Simulation summary

Calculations on BaAgI3 in C2/m with r2SCAN+rVV10 yield a Bader volume averaged over Ag sites of 24.8 Å^3, a Bader volume averaged over Ba sites of 29.1 Å^3 and a Bader volume averaged over I sites of 46.9 Å^3. Calculations on Ni3Mn2V(PO4)6 in R3 with r2SCAN+U yield a Bader volume averaged over Ni sites of 8.2 Å^3, a Bader volume averaged over Mn sites of 9.9 Å^3, a Bader volume averaged over V sites of 6.2 Å^3, a Bader volume averaged over P sites of 2.9 Å^3 and a Bader volume averaged over O sites of 14.8 Å^3. With r²SCAN, we obtain for AuGaS2 in Cc a Bader volume averaged over Au sites of 24.3 Å^3, a Bader volume averaged over Ga sites of 12.3 Å^3 and a Bader volume averaged over S sites of 25.6 Å^3. With r²SCAN, we obtain for γ-SnF2 in P41212 a Bader volume averaged over Sn sites of 23.7 Å^3 and a Bader volume averaged over F sites of 15.6 Å^3. Calculations on KNaAgF6 in C2 with r²SCAN yield a Bader volume averaged over K sites of 20.7 Å^3, a Bader volume averaged over Na sites of 8.2 Å^3, a Bader volume averaged over Ag sites of 11.1 Å^3 and a Bader volume averaged over F sites of 17.5 Å^3. Calculations on Tb3Pd7P4 in C2/m with r²SCAN yield a Bader volume averaged over Tb sites of 15.5 Å^3, a Bader volume averaged over Pd sites of 17.0 Å^3 and a Bader volume averaged over P sites of 16.9 Å^3. With r²SCAN, we obtain for Ni5Ga3Sn2 in Cmcm a Bader volume averaged over Ni sites of 12.7 Å^3, a Bader volume averaged over Ga sites of 14.0 Å^3 and a Bader volume averaged over Sn sites of 17.7 Å^3. Calculations on BaAu2InSe4 in I222 with r2SCAN+rVV10 yield a Bader volume averaged over Ba sites of 26.4 Å^3, a Bader volume averaged over Au sites of 24.6 Å^3, a Bader volume averaged over In sites of 19.1 Å^3 and a Bader volume averaged over Se sites of 29.9 Å^3. Calculations on C2H6NiO6 in P21/c with r2SCAN+U+rVV10 yield a Bader volume averaged over Ni sites of 8.9 Å^3, a Bader volume averaged over H sites of 2.9 Å^3, a Bader volume averaged over C sites of 6.2 Å^3 and a Bader volume averaged over O sites of 15.7 Å^3. With r²SCAN, we obtain for Ba6Pd5O15 in C2 a Bader volume averaged over Ba sites of 23.4 Å^3, a Bader volume averaged over Pd sites of 12.3 Å^3 and a Bader volume averaged over O sites of 13.3 Å^3. Calculations on ordered CoIn0.5Ga0.5 in P4/mmm with r²SCAN yield a Bader volume averaged over Co sites of 12.9 Å^3, a Bader volume averaged over In sites of 15.9 Å^3 and a Bader volume averaged over Ga sites of 12.3 Å^3. With r²SCAN, we obtain for LiPd2AgH2 in Cmmm a Bader volume averaged over Li sites of 3.5 Å^3, a Bader volume averaged over Pd sites of 18.6 Å^3, a Bader volume averaged over Ag sites of 17.8 Å^3 and a Bader volume averaged over H sites of 3.8 Å^3. Calculations on NaAuF4 in I4/mcm with r²SCAN yield a Bader volume averaged over Na sites of 8.3 Å^3, a Bader volume averaged over Au sites of 16.8 Å^3 and a Bader volume averaged over F sites of 14.1 Å^3. With r2SCAN+rVV10, we obtain for Ba2Cu3AgSb4 in P-4m2 a Bader volume averaged over Ba sites of 26.0 Å^3, a Bader volume averaged over Cu sites of 16.7 Å^3, a Bader volume averaged over Ag sites of 21.1 Å^3 and a Bader volume averaged over Sb sites of 29.4 Å^3. With r²SCAN, we obtain for NbV3W in C2/m a Bader volume averaged over Nb sites of 16.9 Å^3, a Bader volume averaged over V sites of 12.1 Å^3 and a Bader volume averaged over W sites of 20.8 Å^3. Calculations on VSe2 in Fmm2 with r2SCAN+rVV10 yield a Bader volume averaged over V sites of 9.9 Å^3 and a Bader volume averaged over Se sites of 26.3 Å^3. With r2SCAN+rVV10, we obtain for BaPd2SnSe4 in I-42m a Bader volume averaged over Ba sites of 25.7 Å^3, a Bader volume averaged over Pd sites of 23.2 Å^3, a Bader volume averaged over Sn sites of 20.7 Å^3 and a Bader volume averaged over Se sites of 27.8 Å^3. Calculations on LiBaUTe3 in Cmcm with r2SCAN+rVV10 yield a Bader volume averaged over Li sites of 3.8 Å^3, a Bader volume averaged over Ba sites of 29.2 Å^3, a Bader volume averaged over U sites of 24.4 Å^3 and a Bader volume averaged over Te sites of 47.7 Å^3. Calculations on C10H5Cl2NO2 in P-1 with r2SCAN+rVV10 yield a Bader volume averaged over C sites of 8.9 Å^3, a Bader volume averaged over H sites of 5.3 Å^3, a Bader volume averaged over O sites of 17.0 Å^3, a Bader volume averaged over N sites of 13.6 Å^3 and a Bader volume averaged over Cl sites of 28.1 Å^3. With r²SCAN, we obtain for TiSbS2 in C2/c a Bader volume averaged over Ti sites of 9.0 Å^3, a Bader volume averaged over Sb sites of 28.5 Å^3 and a Bader volume averaged over S sites of 23.4 Å^3. Calculations on Fr3Ag2Br7 in I4/mmm with r2SCAN+rVV10 yield a Bader volume averaged over Fr sites of 41.9 Å^3, a Bader volume averaged over Ag sites of 17.2 Å^3 and a Bader volume averaged over Br sites of 35.5 Å^3. With r²SCAN, we obtain for K2TlAlO4 in I-4 a Bader volume averaged over K sites of 19.1 Å^3, a Bader volume averaged over Tl sites of 19.5 Å^3, a Bader volume averaged over Al sites of 3.7 Å^3 and a Bader volume averaged over O sites of 17.6 Å^3. With r2SCAN+U, we obtain for La2CuIrO6 in C2/m a Bader volume averaged over La sites of 17.9 Å^3, a Bader volume averaged over Cu sites of 8.9 Å^3, a Bader volume averaged over Ir sites of 12.0 Å^3 and a Bader volume averaged over O sites of 11.6 Å^3. Calculations on Hf4CP2N in P-3m1 with r²SCAN yield a Bader volume averaged over Hf sites of 12.2 Å^3, a Bader volume averaged over C sites of 14.7 Å^3, a Bader volume averaged over P sites of 21.1 Å^3 and a Bader volume averaged over N sites of 12.9 Å^3.